Calculated properties

Task: estimate the HSE06 result for a neutral Pd vacancy in VPt2Pd [P4/mmm] (32-atom cell, from the pure elements) (remark: doubtful: it includes the strain energy of another functional's geometry).
Answer: defect formation enthalpy ΔH<sub>f</sub> 2.57 eV

Q: What does PBEsol0 give for Zn4SiGe3O12 [Cm]?
A: The calculated bandgap energy is 5.29 eV.

Task: estimate the r2SCAN result for a (100)-cut slab of Ba1 Ge1 P1 Rh2 (t ≈ 8 Å, outermost Rh atoms replaced with Co).
Answer: WF 3.74 eV

Q: What does PET-OMat-S (machine-learned potential) give for Ni on the Co site (Ni<sub>Co</sub>) (site 2 of 4) in trigonal Co8 Nb1 Ta1 W2 [P3m1] (1 out of 24)?
A: The ΔE<sub>sub</sub> is 0.06 eV.

Q: What does r2SCAN give for a neutral P-on-Sb antisite (P<sub>Sb</sub>) in monoclinic La4 P2 Sb1 Se1 [P2/m] (supercell size: 32 atoms)?
A: The average outward displacement of the defect's nearest neighbors is -0.120 Å and the greatest distance moved by any host atom is 0.123 Å.

Task: estimate the OFR2 result for Cr on the Zr site (Cr<sub>Zr</sub>) (8-fold site) in Mn5Si3-type Zr<sub>5</sub>Si<sub>3</sub> (5% Cr doping).
Answer: mean density of states in a window of roughly ±0.4 eV centred on E<sub>F</sub> 0.557 states/eV per atom

Q: What does r2SCAN give for tetragonal Ce1 Pt1 Si1(100) [I4<sub>1</sub>md] (8.1 Å thick film)?
A: The ⟨d<sub>NN</sub>⟩ is 2.588 Å, the z<sub>max</sub> − z<sub>min</sub> of the slab's atomic positions is 6.301 Å and the minimum distance between any two atoms is 2.368 Å.

Q: What does r2SCAN give for Nb substituting for Zr in ZrNiGa [P-62m] (1 in 9)?
A: The ΔE<sub>sub</sub> is 0.96 eV.

Task: estimate the HSE06 result for tetragonal Co1 Ti4(100) [I4/m] (14.0 Å thick film).
Answer: calculated bandgap energy 0.00 eV

Q: What does r2SCAN give for the (010) surface of Ta2W4Mo [Cm] (6.7 Å film)?
A: The surface energy is 3.39 J m⁻².

Task: estimate the r2SCAN result for Mo on the Nb site (Mo<sub>Nb</sub>) in trigonal Nb1 S1 [P3m1] (1 out of 18).
Answer: mean density of states in a window of roughly ±0.4 eV centred on E<sub>F</sub> 0.578 states/eV per atom

Q: What does LDA give for hexagonal B2 Fe3 Pu1 [P6/mmm]?
A: The mean density of states in a window of roughly ±0.4 eV centred on E<sub>F</sub> is 1.299 states/eV per atom, the spin polarisation of the electronic states near the Fermi level is 59.18 % and the maximum local spin moment is 3.828 μB.

Q: What does r2SCAN give for the (110) surface of Fr2NaAlCl6 [Fm-3m] (7.3 Å film)?
A: The calculated bandgap energy is 4.64 eV.

Task: estimate the r2SCAN result for Cu2ZnGa2Se4S [Cm].
Answer: V/N 21.4 A^3/atom

Q: What does r2SCAN give for tetragonal Rh2 Sn1 Ti1 [I4/mmm] (remark: doubtful: the average over energy may be far from the value at the Fermi level itself, and can even change the other way)?
A: The mean density of states in a window of roughly ±0.4 eV centred on E<sub>F</sub> is 0.539 states/eV per atom.

Q: What does r2SCAN give for Rh on the Ti site (Rh<sub>Ti</sub>) in α-TiCr<sub>2</sub> (1 out of 8)?
A: The ΔE<sub>sub</sub> is 0.59 eV.

Task: estimate the GAM result for the (001) surface of ZrTaSi [I4/mmm] (7.3 Å film) (remark: doubtful: the k-mesh, or the interpolation on it, may be too coarse).
Answer: WF 3.00 eV

Q: What does WC give for W substituting for Mo in MoVSe2Te2 [P3m1] (1 in 4)?
A: The mean density of states in a window of roughly ±0.4 eV centred on E<sub>F</sub> is 0.311 states/eV per atom, the spin polarisation of the electronic states near the Fermi level is -23.64 %, the M<sub>tot</sub> per cell is 3.381 μB and the maximum local spin moment is 0.806 μB.

Task: estimate the r2SCAN result for a two-dimensional structure of trigonal Ga2 Mn2 Se5 [P-3m1] (1 monolayer) (remark: not the ground state).
Answer: electron affinity (EA) 4.07 eV

Task: estimate the HISS+SOC result for the (100) surface of Si2GeSn [P2/m] (13.3 Å film, hydrogen-capped).
Answer: ionization potential (IP) 4.62 eV

Task: estimate the HSE06 result for In7As4Sb3 [R3].
Answer: calculated largest spacing between adjacent energy levels near the Fermi level 0.293 eV and calculated occupied-unoccupied gap 0.293 eV

Q: What does LDA+U give for trigonal Fe1 K1 Mo2 O8(10-10) [P-3m1] (4.9 Å thick film)?
A: The maximum local spin moment is 3.121 μB.

Q: What does HISS give for tetragonal Al3 As1 Sb2 [I-4m2]?
A: The calculated minimum direct band gap is 1.897 eV and the reciprocal of the direction-averaged inverse hole effective mass is 0.235 m_e.

Task: estimate the PBEsol result for cubic As1 Bi1 Pd1(001) [P2<sub>1</sub>3] (9.5 Å thick film).
Answer: surface energy 0.64 J m⁻²

Q: What does PBEsol give for trigonal Ag3 Fr1 S2 [P-3m1]?
A: The heat of formation is -0.41 eV/atom.

Task: estimate the MS-PBEl result for tetragonal Co1 Pd1 V2(110) [P4/mmm] (5.5 Å thick film) (remark: doubtful: it includes the strain energy of another functional's geometry).
Answer: surface energy 2.53 J m⁻²

Q: What does HSE06 give for monoclinic I3 Rb1 Zn1(001) [C2/m] (17.5 Å thick film)?
A: The electron affinity (EA) is 2.25 eV.

Task: estimate the SevenNet-l3i5 (machine-learned potential) result for monoclinic Ag1 P3 Si2 [Cm].
Answer: V/N 19.4 A^3/atom

Q: What does r2SCAN give for a neutral H interstitial (H<sub>i</sub>) in rhombohedral Bi2 Sr3 [R-3c] (in the bismuth-rich limit, using a cell of 30 atoms)?
A: The defect formation enthalpy ΔH<sub>f</sub> is 0.80 eV.

Task: estimate the PBEsol result for Ga on the B site (Ga<sub>B</sub>) in tetragonal B1 Co2 Si1 Zr1 [I4mm] (1 out of 5).
Answer: ΔE<sub>sub</sub> 1.21 eV

Q: What does PBEsol+DMFT give for monoclinic Sb1 Te1 Ti1 [C2/m]?
A: The largest long-lived d-shell local moment in the paramagnetic state is 0.069 μB and the maximum instantaneous local moment of a d shell is 1.632 μB.

Task: estimate the LDA result for tetragonal Cd1 K2 S4 Sn1(100) [I-4] (10.9 Å thick film).
Answer: electron affinity (EA) 3.77 eV